Al4Zr2C5 in R-3m, Pb substituting for Zr, 1 in 6 / PET-OMAD-S (machine-learned potential) / ΔE_sub: 6.86 eV
Hg2STe in P-4m2, Cl substituting for Te, 1 in 8 / vdW-DF3-opt2 (remark: doubtful: it includes the strain energy of another functional's geometry) / ΔE_sub: -0.76 eV
Co2Nb in Fd-3m, Ru_Nb, 1 in 8 / r²SCAN (remark: doubtful: the cells may be in different spin or electronic states, so their differences needn't come from the stated change) / ΔE_sub: -2.35 eV
ordered Sn0.125Ge0.875Se0.375Te0.625 in Pm, S_Te (site 2 of 5), 1 in 10 / r²SCAN+rVV10 (remark: doubtful: it includes the strain energy of another functional's geometry) / ΔE_sub: -0.41 eV
Ga6IrRuBa2 in Fm-3m, Al_Ga, 1 in 24 / r²SCAN / ΔE_sub: 0.03 eV
AlInZnZr in Pmmm, Ag_In, 1 in 8 / PBEsol / ΔE_sub: -0.10 eV
V2Mn3CoSi2 in R3m, Pt substituting for Co, 1 in 4 / PBEsol / ΔE_sub: 0.46 eV
SrLa4 in I4/mmm, Ta substituting for Sr, 1 in 5 / rMS-RPBEl (remark: doubtful: it includes the strain energy of another functional's geometry) / ΔE_sub: 2.51 eV
lithium metatantalate (LiTaO3) in Cmcm, F_O (next to 2 Li and 1 Ta), 1 in 18 / PBEsol / ΔE_sub: 1.15 eV
MoSnSe4, Cl_Se (next to 2 Mo and 1 Sn) in a sheet, 1 in 24 / SevenNet-l3i5 (machine-learned potential) / ΔE_sub: -0.47 eV
AlB2-type yttrium diboride, vanadium substitutional on Y, 1 in 8 / SG4 (remark: doubtful: it includes the strain energy of another functional's geometry) / ΔE_sub: 0.34 eV
Hg3Se2Cl2 in I2_13, Bi_Se, 1 in 8 / PBEsol / ΔE_sub: 1.37 eV